Calculated properties

At the optB88-vdW level, a 2D sheet of HfSeTe (P3m1) (2 layers) (remark: doubtful) shows a work function Φ of 5.0 eV.
At the GGA-PBE level, the (11-20) surface of ZnFeTe2 (P-3m1) (4.2 Å film) (remark: doubtful) shows a work function Φ of 4.4 eV.
At the GGA-PBEsol level, the (110) surface of B2 MnPd (Pm-3m) (4.3 Å film) (remark: not the ground state; doubtful) shows a work function Φ of 4.5 eV.
At the r²SCAN level, the (0001) surface of Fe2PtNi9 (P-3m1) (12.4 Å film) shows a work function Φ of 5.1 eV.
At the optB88-vdW level, the (001) surface of ε-FeSi (P213) (4.4 Å film) (remark: doubtful) shows a work function Φ of 4.9 eV.
According to DFT-LDA, the (001) surface of PdAs2 (C2/c) (10.6 Å film) has a work function Φ of 5.0 eV.
At the GGA-PBE level, the (110) surface of B2 IrAl (Pm-3m) (10.6 Å film) shows a work function Φ of 5.0 eV.
At the DFT-LDA level, a (10-10) film of Ta2NbN3 (about 9 Å thick (on the ordered crystal's own axes), with C for the outermost N) shows a work function Φ of 4.9 eV.
At the GGA-PBEsol level, the (110) surface of TiMg (Pm-3m) (9.4 Å film) shows a work function Φ of 3.6 eV.
According to GGA-PBEsol, the (110) surface of Pd2LiBi (Fm-3m) (9.1 Å film) has a work function Φ of 4.0 eV.
According to GGA-PBE, the (010) surface of AgCu2Sn (P21/m) (6.7 Å film) has a work function Φ of 4.5 eV.
According to DFT-LDA, the (010) surface of TaMo (Cmmm) (13.8 Å film) has a work function Φ of 4.9 eV.
At the GGA-PBE level, a (11-20) slab of SrGe2 (about 8 Å thick) shows a work function Φ of 3.6 eV.
According to PBE+D3(BJ), the (001) surface of Cu3Al2 (C2/m) (8.5 Å film) has a work function Φ of 4.3 eV.
At the GGA-PBEsol level, the (110) surface of WGeSi (I4mm) (6.9 Å film) shows a work function Φ of 4.4 eV.
At the PBE+D3(BJ) level, a 2D sheet of HfTaSe4 (P2/m) (2 layers) shows a work function Φ of 4.8 eV.